First-principles data

We ran r2SCAN+rVV10 on SnInLiSe4 (I-4) and found that its net spin moment is 0.0 μB/atom.
We ran r2SCAN meta-GGA on BaNdO4B (Amm2) (remark: 4f moments left out) and found that its net spin moment is 0.0 μB/atom.
We ran r2SCAN+rVV10 on Cu8KSe8 (Cmmm) and found that its net spin moment is 0.0 μB/atom.
We ran r2SCAN meta-GGA on Cu2Hf (P6/mmm) and found that its net spin moment is 0.0 μB/atom.
We ran DFT (PBE) on ScBeB4 (Cmmm) and found that its net spin moment is 0.0 μB/atom.
When cubic WSrO3 is calculated with r2SCAN meta-GGA, the net spin moment is 0.0 μB/atom.
When ordered Na0.5Li0.5Ga2 (P6/mmm) is calculated with r2SCAN meta-GGA, the net spin moment is 0.0 μB/atom.
We ran r2SCAN+rVV10 on beryllium fluoride (BeF2) (Cc) and found that its net spin moment is 0.0 μB/atom.
When magnesium molybdate (MgMoO4) (Cmcm) is calculated with r2SCAN+rVV10, the net spin moment is 0.0 μB/atom.
When KAsH2 (P2_1/m) is calculated with r2SCAN+rVV10, the net spin moment is 0.0 μB/atom.
We ran vdW-DF3-opt2 on zirconium phosphite (Zr(HPO3)2) (P-3m1) and found that its net spin moment is 0.0 μB/atom.
When Nb2SrBa3O9 (P6_3/mmc) is calculated with r2SCAN+rVV10, the net spin moment is 0.0 μB/atom.
When ordered K0.5Na0.5Cl (Imma) is calculated with r2SCAN meta-GGA, the net spin moment is 0.0 μB/atom.
When NaAuTe (P21/m) is calculated with r2SCAN+rVV10, the net spin moment is 0.0 μB/atom.
When Al4Sb2O9 (Pbam) is calculated with r2SCAN meta-GGA, the net spin moment is 0.0 μB/atom.
We ran r2SCAN+rVV10 on orthorhombic PdS2 (Pbca) and found that its net spin moment is 0.0 μB/atom.
We ran r2SCAN meta-GGA on Pd2IrLi3 (P-3m1) and found that its net spin moment is 0.0 μB/atom.
We ran r2SCAN meta-GGA on NaBa2H2I3 (Imm2) and found that its net spin moment is 0.0 μB/atom.
We ran r2SCAN+rVV10 on In2CsSb2 (I4/mmm) and found that its net spin moment is 0.0 μB/atom.
We ran optB86b-vdW on PtBaP (P-6m2) and found that its net spin moment is 0.0 μB/atom.
We ran r2SCAN+rVV10 on LiPaP2 (P21/c) and found that its net spin moment is 0.0 μB/atom.
We ran DFT (PBEsol) on Pt4Pd3Ir3H2 (P-4m2) and found that its net spin moment is 0.0 μB/atom.
We ran r2SCAN meta-GGA on spinel cadmium indate and found that its net spin moment is 0.0 μB/atom.
We ran r2SCAN meta-GGA on SnYSi (Cmcm) and found that its net spin moment is 0.0 μB/atom.
We ran HSE06 hybrid DFT on AuSbTe2 (P3m1) and found that its net spin moment is 0.0 μB/atom.
When ordered Sr0.5Ca0.5TiO3 (Pmn2_1) is calculated with r2SCAN+rVV10, the net spin moment is 0.0 μB/atom.
We ran r2SCAN+rVV10 on ZnAg2Cl6 (C222) and found that its net spin moment is 0.0 μB/atom.
When GaInO3 (R3c) is calculated with HSE06 hybrid DFT, the net spin moment is 0.0 μB/atom.
We ran r2SCAN meta-GGA on CaB2C4 (Amm2) and found that its net spin moment is 0.0 μB/atom.
When Zr4AsSBr4 (P-3m1) is calculated with vdW-DF3-opt2, the net spin moment is 0.0 μB/atom.
When ZnSi(BO3)2 (R-3) is calculated with HSE06 hybrid DFT, the net spin moment is 0.0 μB/atom.
We ran r2SCAN meta-GGA on AgHg2AsBr2 (Pna21) and found that its net spin moment is 0.0 μB/atom.